Cu3Ta (space group No. 225) was studied in TM, where its N(E) within ~0.2 eV of E_F equals 0.363 states/eV per atom and its mean Fermi velocity ⟨v_F⟩ equals 4.623 10⁵ m/s.
Within MACE-MPA-0 (machine-learned potential), CrPt2Cd (space group P4/mmm) (+2.4% uniaxial strain along [110]) is found to have a strain energy per atom of 3.334 meV/atom and a longitudinal stress in uniaxial tension (+) or compression (−) of 2.805 GPa.
PdPtSi4 (space group No. 166) was studied in r²SCAN+rVV10, where its N(E) within ~0.2 eV of E_F equals 0.297 states/eV per atom.
Co3Pd (space group No. 59) was studied in PBEsol, where its bulk modulus K equals 227 GPa.
Within rev-vdW-DF2, AsS3Sb3Te3 (space group No. 6) is found to have an average volume per atom of 28 Å³/atom.
Fe4SiTi3 (space group No. 229) was studied in r²SCAN, where its formation enthalpy equals -0.3 eV/atom.
Within MEAM (force field), CoFe2 (space group No. 63) is found to have an average volume per atom of 12 Å³/atom.
AgCo3Ru (space group No. 160) (at 2 gigapascals) was studied in PBEsol+DMFT, where its largest long-lived d-shell local moment in the paramagnetic state equals 1.179 μ_B, its max. d-shell μ_inst equals 1.733 μ_B and its quasiparticle mass enhancement 1/Z equals 2.683.